Simulation summary

We ran DD-RSH-CAM on B on W's site in 2H-WSe2 in P63/mmc (remark: this method missed its lab check) and found that its transition level ε(0/-) measured from the VBM is 0.58 eV, its transition level ε(0/-) measured down from the CBM is 0.93 eV, its transition level ε(-/2-) measured from the VBM is 1.09 eV and its transition level ε(-/2-) measured down from the CBM is 0.42 eV. We ran DD-RSH-CAM on Be incorporated on the Hf sublattice in ferroelectric orthorhombic hafnium dioxide and found that its transition level ε(0/2-) measured from the VBM is 2.28 eV and its transition level ε(0/2-) measured down from the CBM is 4.82 eV. We ran dielectric-dependent range-separated hybrid r2SCAN on molybdenum atom replacing hafnium in a free-standing 1T-HfSe2 monolayer (remark: a shallow level, mostly set by the cell's size; depends on the cell's size; such values missed their lab check) and found that its transition level ε(0/-) measured from the VBM is 0.53 eV, its transition level ε(0/-) measured down from the CBM is 1.52 eV and its (0/-1) transition level referenced to vacuum is -5.96 eV. When Si incorporated on the Be sublattice in wurtzite beryllia is calculated with HSE06 hybrid DFT (remark: the host's gap may be too narrow), the transition level ε(2+/0) measured from the VBM is 6.36 eV, the transition level ε(2+/0) measured down from the CBM is 3.21 eV, the transition level ε(0/2-) measured from the VBM is 7.75 eV and the transition level ε(0/2-) measured down from the CBM is 1.81 eV. We ran G₀W₀@r2SCAN + r2SCAN relaxation energies on N on O's site in HfZrO4 in Cmmm (on the 4g site with 1 Hf + 2 Zr neighbours at a mean 2.10 Å) (remark: the host's gap may be too narrow; not converged with the cell's size; not checked against measurements) and found that its transition level ε(0/-) measured from the VBM is 1.83 eV. We ran r2SCAN meta-GGA on F incorporated on the O sublattice next to Li incorporated on the Ga sublattice in β-gallia (most stable geometry for each charge state) (remark: not checked against measurements) and found that its transition level ε(+/0) measured from the VBM is 0.32 eV, its d(E_T − E_V)/dp, +1/0 level is -8 meV/GPa and its d[E_C − ε(+1/0)]/dP is 53 meV/GPa. When V replacing S in isolated single-layer 2H-WS2 is calculated with dielectric-dependent range-separated hybrid r2SCAN (remark: such values missed their lab check), the transition level ε(+/0) measured from the VBM is 0.82 eV, the transition level ε(+/0) measured down from the CBM is 2.11 eV, the (+1/0) transition level referenced to vacuum is -5.61 eV, the transition level ε(0/-) measured from the VBM is 2.21 eV, the transition level ε(0/-) measured down from the CBM is 0.71 eV and the (0/-1) transition level referenced to vacuum is -4.22 eV. When C on N's site next to O on N's site in β-Si3N4 in P63/m (in its lowest form at each charge) is calculated with r2SCAN meta-GGA (remark: the pair may not be bound; not checked against measurements), the transition level ε(+/0) measured from the VBM is 0.68 eV, the d(E_T − E_V)/dp, +1/0 level is -3 meV/GPa and the d[E_C − ε(+1/0)]/dP is 17 meV/GPa. When N on Se's site in free-standing monolayer InSe is calculated with r2SCAN+rVV10 (remark: such values missed their lab check), the transition level ε(+/0) measured from the VBM is -0.23 eV, the transition level ε(+/0) measured down from the CBM is 2.30 eV, the (+1/0) transition level referenced to vacuum is -6.50 eV, the transition level ε(0/-) measured from the VBM is 1.17 eV, the transition level ε(0/-) measured down from the CBM is 0.90 eV and the (0/-1) transition level referenced to vacuum is -5.10 eV. When one S adatom on unsupported puckered single-layer SnS is calculated with rev-vdW-DF2 (remark: one charge is never the lowest in HSE06 (negative U); such values missed their lab check), the transition level ε(0/-) measured from the VBM is 1.17 eV, the transition level ε(0/-) measured down from the CBM is 0.34 eV, the (0/-1) transition level referenced to vacuum is -3.62 eV, the transition level ε(-/2-) measured from the VBM is 1.18 eV, the transition level ε(-/2-) measured down from the CBM is 0.33 eV and the (-1/-2) transition level referenced to vacuum is -3.61 eV. We ran HSE06 + a hydrogenic model with r2SCAN's band mass on an Al interstitial defect in anatase titania in No. 141 (remark: a lower state may be missing; the host's gap is unsure; this method missed its lab check) and found that its transition level ε(3+/2+) measured from the VBM is 3.64 eV, its transition level ε(3+/2+) measured down from the CBM is 0.04 eV, its transition level ε(2+/+) measured from the VBM is 3.67 eV, its transition level ε(2+/+) measured down from the CBM is 0.02 eV, its transition level ε(+/0) measured from the VBM is 3.68 eV and its transition level ε(+/0) measured down from the CBM is 0.00 eV. We ran DD-r2SCAN on Nb incorporated on the Ga sublattice in CuAu-type InGaAs2 (net magnetization 1 μB (q = +1), 2 μB (q = 0)) and found that its transition level ε(+/0) measured from the VBM is 0.39 eV and its transition level ε(+/0) measured down from the CBM is 0.26 eV. We ran dielectric-dependent range-separated hybrid r2SCAN on bromine ad-atom on a single freestanding sheet of 2H-phase MoS2 (remark: such values missed their lab check) and found that its transition level ε(+/0) measured from the VBM is 0.61 eV, its transition level ε(+/0) measured down from the CBM is 2.14 eV, its (+1/0) transition level referenced to vacuum is -6.05 eV, its transition level ε(0/-) measured from the VBM is 1.82 eV, its transition level ε(0/-) measured down from the CBM is 0.94 eV and its (0/-1) transition level referenced to vacuum is -4.84 eV. When Ir incorporated on the Ga sublattice in gallium(III) nitride (net magnetization 1 μB (q = +1), 2 μB (q = 0)) is calculated with r2SCAN meta-GGA (remark: this method missed its lab check), the transition level ε(+/0) measured from the VBM is 1.48 eV and the transition level ε(+/0) measured down from the CBM is 0.88 eV. When Sc incorporated on the Si sublattice in 4H-silicon carbide (most stable geometry for each charge state) is calculated with HSE06 hybrid DFT (remark: not checked against measurements), the transition level ε(0/-) measured from the VBM is 0.49 eV, the d(E_T − E_V)/dp, 0/-1 level is 4 meV/GPa and the d[E_C − ε(0/-1)]/dP is -2 meV/GPa. Measurements on SiC (phase not stated) find a defect level above the valence band of 0.5 eV (for Sc, acceptor, thermal activation energy at low concentration). When a Cl interstitial defect in indium(III) arsenide is calculated with HSE06 + a hydrogenic model with r2SCAN's band mass (remark: a lower state may be missing; spin-orbit coupling matters here, and is left out; this method missed its lab check), the transition level ε(+/0) measured from the VBM is 0.43 eV and the transition level ε(+/0) measured down from the CBM is 0.00 eV. When Fe on In's site in bixbyite In2O3 in Ia-3 (in its lowest form at each charge) is calculated with HSE06 hybrid DFT (remark: its two charges lie on unlike sites or axes; not checked against measurements), the transition level ε(2+/+) measured from the VBM is 0.37 eV, the d(E_T − E_V)/dp, +2/+1 level is 6 meV/GPa and the d[E_C − ε(+2/+1)]/dP is 31 meV/GPa. We ran HSE06 hybrid DFT on interstitial H in Cu2O in Pn-3m (remark: spin-orbit coupling matters here, and is left out) and found that its transition level ε(+/0) measured from the VBM is 0.38 eV, its transition level ε(+/0) measured down from the CBM is 1.65 eV, its transition level ε(0/-) measured from the VBM is 1.59 eV and its transition level ε(0/-) measured down from the CBM is 0.44 eV. When tantalum atom replacing hafnium in a free-standing 1T-HfS2 monolayer is calculated with r2SCAN+rVV10 (remark: depends on the cell's size; such values missed their lab check), the transition level ε(-/2-) measured from the VBM is 2.07 eV, the transition level ε(-/2-) measured down from the CBM is -0.44 eV and the (-1/-2) transition level referenced to vacuum is -4.64 eV. We ran DD-RSH-CAM on a Mo interstitial defect in anosovite-type tantalum(V) nitride (remark: a lower state may be missing; less sure for a partly filled d or f shell; an unsure finite-size correction; a charge may not be stable; this method missed its lab check) and found that its transition level ε(6+/5+) measured from the VBM is 0.64 eV and its transition level ε(6+/5+) measured down from the CBM is 1.66 eV. When substitutional N in silicon (net magnetization 0 μB (q = +1), 1 μB (q = 0)) is calculated with r2SCAN meta-GGA (remark: this method missed its lab check), the transition level ε(+/0) measured from the VBM is 0.17 eV and the transition level ε(+/0) measured down from the CBM is 0.60 eV. Experimentally, Si (Fd-3m) has a defect level below the conduction band of 0.33 eV (for N, donor, off-center substitutional site) and a defect level below the conduction band of 45 meV (for N, donor, 1s(A1) ground state). When Zn incorporated on the Al sublattice in α-aluminium oxide (most stable geometry for each charge state) is calculated with HSEsol (remark: not checked against measurements), the transition level ε(0/-) measured from the VBM is 1.06 eV, the d(E_T − E_V)/dp, 0/-1 level is 9 meV/GPa and the d[E_C − ε(0/-1)]/dP is 41 meV/GPa. When N at the S site of monolayer PdS2 in the pentagonal phase (free-standing) is calculated with r2SCAN+rVV10 with spin–orbit coupling (remark: such values missed their lab check), the transition level ε(+/0) measured from the VBM is -0.15 eV, the transition level ε(+/0) measured down from the CBM is 1.56 eV, the (+1/0) transition level referenced to vacuum is -5.90 eV, the transition level ε(0/-) measured from the VBM is 1.60 eV, the transition level ε(0/-) measured down from the CBM is -0.19 eV and the (0/-1) transition level referenced to vacuum is -4.14 eV. We ran rev-vdW-DF2 on an adatom of Se on the S face on free-standing monolayer WSSe (Janus 2H) (remark: such values missed their lab check) and found that its transition level ε(+/0) measured from the VBM is -0.28 eV, its transition level ε(+/0) measured down from the CBM is 2.03 eV, its (+1/0) transition level referenced to vacuum is -5.92 eV, its transition level ε(0/-) measured from the VBM is 2.02 eV, its transition level ε(0/-) measured down from the CBM is -0.28 eV and its (0/-1) transition level referenced to vacuum is -3.62 eV.